{"formula": "amorphous gallium-zinc oxide (1:1 Ga:Zn)", "case": "O vacancy holding one H (charge 0; as H on metal; the missing O was bonded to 1 Ga and 3 Zn; nearest metals Zn at 1.7 Å, Zn at 2.0 Å, Ga at 2.2 Å, Zn at 2.7 Å and Ga at 3.3 Å)", "xc": "r²SCAN", "remark": "not checked against measurements; a learned potential made the glass; this form is never the stable one in HSE06", "In, Ga and H hyperfine-induced ESR width (SD of the full spectrum about its centre) [mT]": 58.6, "square root of the second central moment of the full EPR spectrum due to In, Ga and H hyperfine interactions without the nucleus contributing most [mT]": 2.9, "spin participation number divided by the number of atoms in the cell (N ≈ 160)": 0.040}
{"formula": "amorphous indium-zinc oxide (5:1 In:Zn)", "case": "interstitial H (charge 0; as H on metal; nearest metals Zn at 1.9 Å, Zn at 2.8 Å, Zn at 3.0 Å, In at 3.0 Å and In at 3.1 Å)", "xc": "LAK on r2SCAN geometries", "remark": "not checked against measurements; a learned potential made the glass; this form is never the stable one in HSE06", "In, Ga and H hyperfine-induced ESR width (SD of the full spectrum about its centre) [mT]": 21.4, "square root of the second central moment of the full EPR spectrum due to In, Ga and H hyperfine interactions without the nucleus contributing most [mT]": 7.8, "spin participation number divided by the number of atoms in the cell (N ≈ 170)": 0.023}
{"formula": "amorphous In-Ga oxide (In:Ga = 1:5)", "case": "O vacancy holding one H (charge 0; as H on metal; the missing O was bonded to 3 Ga; nearest metals Ga at 1.8 Å, Ga at 1.8 Å, Ga at 2.4 Å, Ga at 3.4 Å and Ga at 3.5 Å)", "xc": "r²SCAN", "remark": "not checked against measurements; a learned potential made the glass; this form is never the stable one in HSE06", "In, Ga and H hyperfine-induced ESR width (SD of the full spectrum about its centre) [mT]": 185.9, "square root of the second central moment of the full EPR spectrum due to In, Ga and H hyperfine interactions without the nucleus contributing most [mT]": 44.0, "spin participation number divided by the number of atoms in the cell (N ≈ 180)": 0.046}
{"formula": "amorphous InGaZnO4 (a-InGaZnO4)", "case": "O vacancy (charge +1; the missing O was bonded to 3 In and 1 Zn; nearest metals In at 2.1 Å, In at 2.3 Å, In at 2.4 Å, Zn at 2.4 Å and Zn at 3.0 Å)", "xc": "LAK on r2SCAN geometries", "remark": "not checked against measurements; a learned potential made the glass; it may ionize in a larger cell; this form is never the stable one in HSE06", "In, Ga and H hyperfine-induced ESR width (SD of the full spectrum about its centre) [mT]": 333.7, "square root of the second central moment of the full EPR spectrum due to In, Ga and H hyperfine interactions without the nucleus contributing most [mT]": 49.3, "spin participation number divided by the number of atoms in the cell (N ≈ 170)": 0.061}
{"formula": "amorphous indium-gallium oxide (2:1 In:Ga)", "case": "O vacancy (charge +1; the missing O was bonded to 2 In and 2 Ga; nearest metals Ga at 1.8 Å, In at 2.5 Å, Ga at 2.6 Å, In at 2.8 Å and Ga at 3.4 Å)", "xc": "HSE06 on r2SCAN geometries", "remark": "not checked against measurements; a learned potential made the glass; it may ionize in a larger cell; this form is never the stable one in HSE06", "In, Ga and H hyperfine-induced ESR width (SD of the full spectrum about its centre) [mT]": 108.1, "square root of the second central moment of the full EPR spectrum due to In, Ga and H hyperfine interactions without the nucleus contributing most [mT]": 28.7, "spin participation number divided by the number of atoms in the cell (N ≈ 180)": 0.025}
{"formula": "In-Ga-Zn oxide (amorphous, 1:3:6 metal atomic ratio)", "case": "O vacancy holding one H (charge 0; as H on metal; the missing O was bonded to 1 Ga and 3 Zn; nearest metals Zn at 1.8 Å, Ga at 1.9 Å, Zn at 2.2 Å, Zn at 2.7 Å and Zn at 3.5 Å)", "xc": "HSE06 on r2SCAN geometries", "remark": "not checked against measurements; a learned potential made the glass; it may ionize in a larger cell; this form is never the stable one in HSE06", "In, Ga and H hyperfine-induced ESR width (SD of the full spectrum about its centre) [mT]": 11.4, "square root of the second central moment of the full EPR spectrum due to In, Ga and H hyperfine interactions without the nucleus contributing most [mT]": 3.3, "spin participation number divided by the number of atoms in the cell (N ≈ 150)": 0.064}
{"formula": "amorphous gallium-zinc oxide (5:1 Ga:Zn)", "case": "O vacancy holding one H (charge 0; as H on metal; the missing O was bonded to 3 Ga; nearest metals Ga at 1.6 Å, Ga at 1.7 Å, Ga at 1.9 Å, Zn at 3.2 Å and Ga at 3.3 Å)", "xc": "HSE06 on r2SCAN geometries", "remark": "not checked against measurements; a learned potential made the glass; this form is never the stable one in HSE06", "In, Ga and H hyperfine-induced ESR width (SD of the full spectrum about its centre) [mT]": 72.2, "square root of the second central moment of the full EPR spectrum due to In, Ga and H hyperfine interactions without the nucleus contributing most [mT]": 28.1, "spin participation number divided by the number of atoms in the cell (N ≈ 170)": 0.041}
{"formula": "amorphous indium-zinc oxide (1:2 In:Zn)", "case": "O vacancy holding one H (charge 0; as H on metal; the missing O was bonded to 3 Zn; nearest metals Zn at 1.6 Å, Zn at 1.7 Å, Zn at 2.8 Å, Zn at 3.1 Å and In at 3.2 Å)", "xc": "LAK on r2SCAN geometries", "remark": "not checked against measurements; a learned potential made the glass; this form is never the stable one in HSE06", "In, Ga and H hyperfine-induced ESR width (SD of the full spectrum about its centre) [mT]": 185.4, "square root of the second central moment of the full EPR spectrum due to In, Ga and H hyperfine interactions without the nucleus contributing most [mT]": 4.4, "spin participation number divided by the number of atoms in the cell (N ≈ 160)": 0.050}
{"formula": "In-Ga-Zn oxide (amorphous, 1:4:1 metal atomic ratio)", "case": "interstitial H (charge 0; as H on metal; nearest metals Zn at 1.7 Å, Ga at 2.1 Å, Ga at 2.6 Å, Ga at 2.7 Å and Ga at 3.1 Å)", "xc": "r²SCAN", "remark": "not checked against measurements; a learned potential made the glass; this form is never the stable one in HSE06", "In, Ga and H hyperfine-induced ESR width (SD of the full spectrum about its centre) [mT]": 18.5, "square root of the second central moment of the full EPR spectrum due to In, Ga and H hyperfine interactions without the nucleus contributing most [mT]": 4.3, "spin participation number divided by the number of atoms in the cell (N ≈ 170)": 0.033}
{"formula": "amorphous In-Ga-Zn oxide (In:Ga:Zn = 5:1:3)", "case": "O vacancy holding one H (charge 0; as H on metal; the missing O was bonded to 2 In, 1 Ga and 1 Zn; nearest metals Ga at 2.0 Å, In at 2.1 Å, In at 2.2 Å, Zn at 2.4 Å and In at 3.4 Å)", "xc": "HSE06 on r2SCAN geometries", "remark": "not checked against measurements; a learned potential made the glass; this form is never the stable one in HSE06", "In, Ga and H hyperfine-induced ESR width (SD of the full spectrum about its centre) [mT]": 564.6, "square root of the second central moment of the full EPR spectrum due to In, Ga and H hyperfine interactions without the nucleus contributing most [mT]": 7.9, "spin participation number divided by the number of atoms in the cell (N ≈ 170)": 0.030}
{"formula": "In-Ga-Zn oxide (amorphous, 1:3:2 metal atomic ratio)", "case": "O vacancy holding one H (charge 0; as H on metal; the missing O was bonded to 2 Ga and 1 Zn; nearest metals Ga at 1.7 Å, Ga at 1.8 Å, Zn at 2.0 Å, Ga at 3.5 Å and Zn at 3.6 Å)", "xc": "LAK on r2SCAN geometries", "remark": "not checked against measurements; a learned potential made the glass; this form is never the stable one in HSE06", "In, Ga and H hyperfine-induced ESR width (SD of the full spectrum about its centre) [mT]": 121.6, "square root of the second central moment of the full EPR spectrum due to In, Ga and H hyperfine interactions without the nucleus contributing most [mT]": 9.3, "spin participation number divided by the number of atoms in the cell (N ≈ 170)": 0.027}
{"formula": "In-Ga-Zn oxide (amorphous, 1:2:1 metal atomic ratio)", "case": "O vacancy (charge +1; the missing O was bonded to 1 In, 1 Ga and 1 Zn; nearest metals In at 1.9 Å, Zn at 2.0 Å, Ga at 2.6 Å, Ga at 3.7 Å and Ga at 3.9 Å)", "xc": "r²SCAN", "remark": "not checked against measurements; a learned potential made the glass; this form is never the stable one in HSE06", "In, Ga and H hyperfine-induced ESR width (SD of the full spectrum about its centre) [mT]": 580.2, "square root of the second central moment of the full EPR spectrum due to In, Ga and H hyperfine interactions without the nucleus contributing most [mT]": 2.7, "spin participation number divided by the number of atoms in the cell (N ≈ 170)": 0.025}
{"formula": "In-Ga-Zn oxide (amorphous, 5:1:6 metal atomic ratio)", "case": "O vacancy holding one H (charge 0; as H on metal; the missing O was bonded to 2 In and 2 Zn; nearest metals In at 2.0 Å, Zn at 2.0 Å, In at 2.2 Å, Zn at 2.7 Å and Ga at 3.6 Å)", "xc": "HSE06 on r2SCAN geometries", "remark": "not checked against measurements; a learned potential made the glass; this form is never the stable one in HSE06", "In, Ga and H hyperfine-induced ESR width (SD of the full spectrum about its centre) [mT]": 497.3, "square root of the second central moment of the full EPR spectrum due to In, Ga and H hyperfine interactions without the nucleus contributing most [mT]": 12.8, "spin participation number divided by the number of atoms in the cell (N ≈ 160)": 0.026}
{"formula": "amorphous gallium-zinc oxide (1:5 Ga:Zn)", "case": "interstitial H (charge 0; with a neutral H atom or a hole on O)", "xc": "LAK on r2SCAN geometries", "remark": "not checked against measurements; a learned potential made the glass; such forms are almost never the stable ones; some sites aren't minima in HSE06; some sites ionize in HSE06", "σ of the entire EPR pattern (In, Ga and H hfs), avg. of 9 sites [mT]": 8.7, "rms width of the whole ESR spectrum from In, Ga and H hyperfine splittings (smallest of 9 sites) [mT]": 4.9, "maximum standard deviation of the full EPR spectrum due to In, Ga and H hyperfine coupling among 9 sites [mT]": 11.6, "1σ spread of ΔB_rms for the full ESR pattern from In, Ga and H hyperfine splittings (9 sites) [mT]": 2.5}
{"formula": "amorphous Ga-Zn oxide (Ga:Zn = 1:2)", "case": "O vacancy (charge +1; the missing O was bonded to 1 Ga and 2 Zn; nearest metals Zn at 1.4 Å, Ga at 1.8 Å, Zn at 3.0 Å, Zn at 3.3 Å and Ga at 3.4 Å)", "xc": "r²SCAN", "remark": "not checked against measurements; a learned potential made the glass; this form is never the stable one in HSE06", "In, Ga and H hyperfine-induced ESR width (SD of the full spectrum about its centre) [mT]": 75.4, "square root of the second central moment of the full EPR spectrum due to In, Ga and H hyperfine interactions without the nucleus contributing most [mT]": 1.1, "spin participation number divided by the number of atoms in the cell (N ≈ 160)": 0.041}
{"formula": "amorphous indium-gallium oxide (1:1 In:Ga)", "case": "O vacancy (charge +1; the missing O was bonded to 2 In and 1 Ga; nearest metals In at 2.1 Å, In at 2.3 Å, Ga at 3.3 Å, In at 3.4 Å and In at 3.6 Å)", "xc": "LAK on r2SCAN geometries", "remark": "not checked against measurements; a learned potential made the glass; it may ionize in a larger cell; this form is never the stable one in HSE06", "In, Ga and H hyperfine-induced ESR width (SD of the full spectrum about its centre) [mT]": 490.2, "square root of the second central moment of the full EPR spectrum due to In, Ga and H hyperfine interactions without the nucleus contributing most [mT]": 48.5, "spin participation number divided by the number of atoms in the cell (N ≈ 180)": 0.038}
{"formula": "In-Ga-Zn oxide (amorphous, 2:1:1 metal atomic ratio)", "case": "O vacancy (charge +1; the missing O was bonded to 2 In and 1 Ga; nearest metals In at 2.0 Å, In at 2.1 Å, Ga at 2.8 Å, Zn at 3.7 Å and Ga at 3.8 Å)", "xc": "HSE06 on r2SCAN geometries", "remark": "not checked against measurements; a learned potential made the glass; this form is never the stable one in HSE06", "In, Ga and H hyperfine-induced ESR width (SD of the full spectrum about its centre) [mT]": 443.2, "square root of the second central moment of the full EPR spectrum due to In, Ga and H hyperfine interactions without the nucleus contributing most [mT]": 54.5, "spin participation number divided by the number of atoms in the cell (N ≈ 170)": 0.029}
{"formula": "In-Ga-Zn oxide (amorphous, 3:2:1 metal atomic ratio)", "case": "O vacancy holding one H (charge 0; as H on metal; the missing O was bonded to 1 In, 1 Ga and 1 Zn; nearest metals Ga at 1.9 Å, In at 2.0 Å, Zn at 2.3 Å, In at 2.8 Å and Ga at 3.0 Å)", "xc": "r²SCAN", "remark": "not checked against measurements; a learned potential made the glass; it may ionize in a larger cell; this form is never the stable one in HSE06", "In, Ga and H hyperfine-induced ESR width (SD of the full spectrum about its centre) [mT]": 483.0, "square root of the second central moment of the full EPR spectrum due to In, Ga and H hyperfine interactions without the nucleus contributing most [mT]": 93.7, "spin participation number divided by the number of atoms in the cell (N ≈ 170)": 0.041}
{"formula": "amorphous Ga2O3 (a-Ga2O3)", "case": "O vacancy (charge +1; the missing O was bonded to 3 Ga; nearest metals Ga at 1.8 Å, Ga at 1.8 Å, Ga at 1.9 Å, Ga at 3.4 Å and Ga at 3.5 Å)", "xc": "r²SCAN", "remark": "not checked against measurements; a learned potential made the glass; this form is never the stable one in HSE06", "In, Ga and H hyperfine-induced ESR width (SD of the full spectrum about its centre) [mT]": 100.3, "square root of the second central moment of the full EPR spectrum due to In, Ga and H hyperfine interactions without the nucleus contributing most [mT]": 3.4, "spin participation number divided by the number of atoms in the cell (N ≈ 180)": 0.030}
{"formula": "In-Ga-Zn oxide (amorphous, 1:1:2 metal atomic ratio)", "case": "O vacancy (charge +1; the missing O was bonded to 2 In and 2 Zn; nearest metals Zn at 1.8 Å, In at 2.2 Å, In at 2.5 Å, Zn at 2.6 Å and Ga at 3.3 Å)", "xc": "LAK on r2SCAN geometries", "remark": "not checked against measurements; a learned potential made the glass; this form is never the stable one in HSE06", "In, Ga and H hyperfine-induced ESR width (SD of the full spectrum about its centre) [mT]": 127.2, "square root of the second central moment of the full EPR spectrum due to In, Ga and H hyperfine interactions without the nucleus contributing most [mT]": 34.2, "spin participation number divided by the number of atoms in the cell (N ≈ 160)": 0.080}
{"formula": "amorphous gallium-zinc oxide (2:1 Ga:Zn)", "case": "O vacancy (charge +1; the missing O was bonded to 2 Ga and 1 Zn; nearest metals Ga at 1.8 Å, Zn at 2.4 Å, Ga at 3.0 Å, Ga at 3.1 Å and Ga at 3.2 Å)", "xc": "LAK on r2SCAN geometries", "remark": "not checked against measurements; a learned potential made the glass; this form is never the stable one in HSE06", "In, Ga and H hyperfine-induced ESR width (SD of the full spectrum about its centre) [mT]": 137.2, "square root of the second central moment of the full EPR spectrum due to In, Ga and H hyperfine interactions without the nucleus contributing most [mT]": 3.0, "spin participation number divided by the number of atoms in the cell (N ≈ 170)": 0.022}
{"formula": "In-Ga-Zn oxide (amorphous, 4:2:3 metal atomic ratio)", "case": "O vacancy (charge +1; the missing O was bonded to 1 In, 1 Ga and 1 Zn; nearest metals In at 1.5 Å, Zn at 2.1 Å, Zn at 2.8 Å, Ga at 3.2 Å and Ga at 3.4 Å)", "xc": "LAK on r2SCAN geometries", "remark": "not checked against measurements; a learned potential made the glass; this form is never the stable one in HSE06", "In, Ga and H hyperfine-induced ESR width (SD of the full spectrum about its centre) [mT]": 578.9, "square root of the second central moment of the full EPR spectrum due to In, Ga and H hyperfine interactions without the nucleus contributing most [mT]": 15.3, "spin participation number divided by the number of atoms in the cell (N ≈ 170)": 0.037}